NaCa₂LaF₈ (space group I4/mmm), (112) face | r2SCAN | surface energy: 0.5 J/m²
LiMg8Au6 (space group R-3), (10-10) surface | r2SCAN | surface energy: 0.9 J/m²
BaTeS₃ (space group Pnma), (110) face | r2SCAN+rVV10 | surface energy: 0.4 J/m²
ordered Mg₀.₇₅Zn₀.₂₅O (space group Pmn2₁), (210) face | r2SCAN+rVV10 | surface energy: 1.5 J/m²
BaO₂ (barium peroxide) (space group Pa3̄), (100) face | r2SCAN (remark: perhaps lowered by a distortion) | surface energy: 0.3 J/m²
RhZn₄ (space group I4/m), (121) face | r2SCAN | surface energy: 1.2 J/m²
Ba₂Bi₃ (space group Immm), (100) face | r2SCAN+rVV10 | surface energy: 0.6 J/m²
orthorhombic SRO, (010) face | r2SCAN | surface energy: 1.3 J/m²
CaPdIn₄ (space group Cmcm), (100) face | r2SCAN+rVV10 | surface energy: 1.0 J/m²
Sr₂La₂MgZr₃O₁₂ (space group P1), (100) face | r2SCAN | surface energy: 1.3 J/m²
half-Heusler MnCoSb, (111) face | r2SCAN | surface energy: 1.4 J/m²
LiHgI₃ (space group Cmc2₁), (130) face | r2SCAN+rVV10 (remark: perhaps lowered by a distortion) | surface energy: 0.2 J/m²
Ca₂VN₃ (space group C2/c), (010) face | r2SCAN+rVV10 | surface energy: 1.1 J/m²
LaPd₅ (space group P6/mmm), (101̄0) face | r2SCAN | surface energy: 1.5 J/m²
SrFeIrO₆ (space group P312), (101̄1) face | r2SCAN (remark: may be polar) | surface energy: 0.9 J/m²
Cs₂S₃ (dicesium trisulfide) (space group Cmc2₁), (110) face | r2SCAN+rVV10 | surface energy: 0.2 J/m²
MnGeO₄ (space group I4₁md), (310) face | r2SCAN+U (remark: may be polar) | surface energy: 1.4 J/m²
CsAs₂Te₄ (space group P1), (102̄) face | r2SCAN+rVV10 (remark: perhaps lowered by a distortion) | surface energy: 0.2 J/m²
TiCrAs2 (space group P-3m1), (10-12) surface | r2SCAN | surface energy: 1.4 J/m²
DyAsTe (space group Pnma), (112) surface | r2SCAN+rVV10 | surface energy: 1.0 J/m²
Fe₄CoGe (space group P4/mmm), (001) face | r2SCAN | surface energy: 1.3 J/m²
La₃Ir (space group Pnma), (031) face | r2SCAN | surface energy: 0.8 J/m²
chalcopyrite ZnSnAs2 (space group I-42d), (103) surface | r2SCAN | surface energy: 0.8 J/m²
K₆Si₁₀O₂₃ (space group Amm2), (120) face | r2SCAN | surface energy: 1.1 J/m²
CaSc₂S₄ (space group Pnma), (101) face | r2SCAN+rVV10 | surface energy: 0.9 J/m²
Mn3Ni7Ge2 (space group I4/mmm), (114) surface | r2SCAN | surface energy: 1.8 J/m²
Ti3Si (space group P42/n), (101) surface | PBEsol | surface energy: 2.2 J/m²
Ca₆Al₇O₁₆F (space group I4̄2d), (110) face | r2SCAN | surface energy: 1.4 J/m²
Sr3Sc2Ge3O12 (space group Ia-3d), (100) surface | r2SCAN (remark: may be polar) | surface energy: 1.6 J/m²
Al₅P₃Se₃ (space group Cm), (131̄) face | r2SCAN | surface energy: 0.9 J/m²
Ba₃IrO₆ (space group C2/m), (001) face | r2SCAN | surface energy: 0.8 J/m²
Y2ScN3 (space group P-3m1), (10-12) surface | r2SCAN+rVV10 | surface energy: 1.3 J/m²